crystal	case	functional	mean nearest-neighbour (NN) spacing [angstrom]	thickness excluding van der Waals radii [angstrom]	unit-cell parameter a [angstrom]	Cl–neighbour distance averaged over the 2 closest atoms [angstrom]
CdGeCl6	sheet	GGA-PBEsol	2.350	2.731	6.326	2.460